Simulation summary

Ag$_2$Sn$_2$Te$_3$ (space group P2$_1$/c) by r2SCAN+rVV10 -> formation energy -0.10 eV/atom
BaO (space group P42/mnm) by r2SCAN -> formation energy -2.66 eV/atom; vs measured: BaO (Fm-3m): formation enthalpy -133.5 kcal/mol (298 K)
GaAl$_2$BN$_4$ (space group Pmn2$_1$) by r2SCAN -> formation energy -1.17 eV/atom
Sc$_2$GaO$_4$ (space group C2/m) by r2SCAN -> formation energy -3.19 eV/atom